Computed values

Compound & Space group & System & Theory & Remark & Result \\
\hline
Ag3AuCu2Ga4 & Amm2 & - & PET-OMat-S (machine-learned potential) & doubtful: the cell and its end members may not have kept one structure & E$_{mix}$ (ref. Ag$_2$CuGa$_2$ and Au$_2$CuGa$_2$, both I4mm) -5.671 meV per atom \\
ScTiPd$_6$ & P4/mmm, no. 123 & - & DFT-r2SCAN & - & DOS near E$_F$ (about ±0.4 eV) 0.503 states/eV per atom \\
Zr$_6$SiGe$_5$ & C2, no. 5 & - & DFT-PBEsol & - & DOS near E$_F$ (about ±0.4 eV) 0.361 states/eV per atom; E$_{mix}$ (ref. ZrSi and ZrGe, both Cmcm) 3.349 meV per atom \\
BaRuIrAs2 & I-4m2 & - & DFT-PBEsol & - & DOS near E$_F$ (about ±0.2 eV) 0.475 states/eV per atom; isotropic shear modulus μ (Hill approximation) 46.48 GPa; E$_{Hill}$ 119.2 GPa; elastic constant C$_{11}$ 193.7 GPa; elastic constant C$_{12}$ 73.41 GPa; elastic constant C$_{13}$ 56.84 GPa \\
rhombohedral vanadium sesquioxide & - & (10$\bar{1}$1)-oriented surface, 7.9 Å film & BEEF-vdW & doubtful: the cells may be in different spin or electronic states, so their differences needn't come from the stated change & magnetic moment per atom 0.6 μB/atom \\
SrAs2S4 & P1 & - & DD-r2SCANH & - & calculated energy gap 2.5 eV \\
ordered Hf$_{0.5}$Ti$_{1.5}$Cu & P4mm, no. 99 & neutral Ti vacancy ($\mathrm{V_{Ti}}$) (12-fold site), 24-atom cell & r2SCAN+rVV10+SOC & - & DOS near E$_F$ (about ±0.4 eV) 0.849 states/eV per atom \\
Ti$_{10}$PdSb$_5$ & C2, no. 5 & neutral Ti antisite on the Sb site ($\mathrm{Ti_{Sb}}$) (next to 10 Ti), 32-atom cell & DFT-r2SCAN & - & mean radial displacement of the defect's first coordination shell (positive outward) -0.083 Å; max. displacement of host atoms 0.230 Å \\
Hf$_2$Co$_2$In & P4/mbm, no. 127 & (100)-oriented surface, 10.6 Å film & r2SCAN+rVV10 & - & surface energy per unit area 2.2 J/m^2 \\
Mg$_2$Pt$_5$AsP & P4mm, no. 99 & - & PET-OMat-S (machine-learned potential) & - & ΔH$_f$ -0.6 eV per atom \\
A15 Ta$_3$Au & - & - & DFT (LDA) & - & DOS near E$_F$ (about ±0.4 eV) 1.122 states/eV per atom \\
Ga$_5$Al$_2$P$_4$Sb$_3$ & Cm, no. 8 & neutral Ga antisite on the P site ($\mathrm{Ga_{P}}$) (site 1 of 4), 42-atom cell, from the pure elements & DFT-PBEsol & doubtful & ΔE$_f$ 1.9 eV \\
silicon diselenide & P2$_1$/c, no. 14 & Bi replacing Se ($\mathrm{Bi_{Se}}$) (site 2 of 4), 1 in 16 & PBEsol+SOC & doubtful: the moment doesn't fit the electron count, so bands are partly filled on this k-mesh & total spin moment m$_s$ of the cell 0.874 μ_B; largest local spin magnetic moment μ$_{spin}$ 0.296 μ_B; highest atom-resolved orbital moment m$_L$ in absolute value 0.016 μ_B \\
Ni$_6$SiS$_2$ & I4mm, no. 107 & (100)-oriented surface, 5.2 Å film & DFT-r2SCAN & - & workfunction 4.8 eV \\
ScRu$_6$P$_4$ & P$\bar{6}$m2, no. 187 & neutral Ru vacancy ($\mathrm{V_{Ru}}$) (4-fold site), 33-atom cell & AM05 & - & DOS near E$_F$ (about ±0.4 eV) 0.527 states/eV per atom \\
Nb$_3$VTe$_8$ & R$\bar{3}$m, no. 166 & - & rVV10 & not the ground state & magnetic moment per atom 0.2 μB/atom \\